Computed values

Task: estimate the HSE06 result for LaLuCo₂Si₂ (Imma, No. 74) (-1.2% [100] uniaxial strain) (remark: doubtful).
Answer: calculated band gap 0.21 eV

Q: What does GW (G₀W₀@HSE06) give for Sr₂CaMgO₄ (I4̄m2, No. 119)?
A: The calculated band gap is 5.94 eV.